Simulation summary

TiWSeS (P3m1) by GGA-PBEsol → ΔE$_{f}$ -0.63 eV atom⁻¹
ZrHfTiPdSi4 (Pm), 1 + 1 superlattice by GGA-PBEsol → ΔE$_{f}$ -0.70 eV atom⁻¹